When Sb substituted at the Ta position in non-crystalline Ta₅₀N₃₂O₁₈ (averaged over the different sites) is calculated with PBEsol on r²SCAN geometries (remark: not checked against measurements; a learned potential made the glass), the substitution energy (against bulk Sb and bulk Ta) is 2.94 eV.
When free-standing Al₂O₃(001) (θ parent phase, C2/m, thickness of 5 cation layers) (pristine surface, indexed using lattice parameters 11.8, 2.9 and 5.6 Å) is calculated with one-shot HSE06 on r²SCAN+rVV10 orbitals and geometries (remark: not checked against measurements; the k-mesh can miss a band edge), the ionisation energy (face with the higher vacuum level) is 9.47 eV, the electron affinity (face with the higher vacuum level) is 4.80 eV, the electron affinity (face with the lower vacuum level) is 3.03 eV and the theoretical band gap (counting any surface states) is 4.67 eV.